Task: estimate the HSE06 + SOC result for holes in YGaO₃ (space group C2/c, #15).
Answer: maximum PF/τ at 300 K 8.0 ×10¹⁰ W/(m K² s), maximum PF/τ at 600 K 15 ×10¹⁰ W/(m K² s) and maximum PF/τ at 900 K 18 ×10¹⁰ W/(m K² s)

Q: What does HSE06 + SOC give for holes in CuSCN (space group P6₃mc, #186)?
A: The maximum PF/τ at 300 K is 7.7 ×10¹⁰ W/(m K² s), the maximum PF/τ at 600 K is 23 ×10¹⁰ W/(m K² s) and the maximum PF/τ at 900 K is 40 ×10¹⁰ W/(m K² s).

Q: What does DFT-r2SCAN give for scottyite (BaCu₂Si₂O₇)?
A: The √⟨u²⟩ per Cartesian component for Ba at 0 K is 0.039 angstrom, the √⟨u²⟩ per Cartesian component for Cu at 0 K is 0.041 angstrom, the √⟨u²⟩ per Cartesian component for Si at 0 K is 0.042 angstrom and the √⟨u²⟩ per Cartesian component for O at 0 K is 0.058 angstrom.

Task: estimate the r2SCAN+rVV10 result for BaPdSe₂ (space group Cmcm, #63) (calculated at 300 K).
Answer: frequency ω at which the normalized cumulative κ_L of 100 nm grains reaches 50% 50 cm-1 and frequency ω at which the normalized cumulative κ_L of 100 nm grains reaches 90% 162 cm-1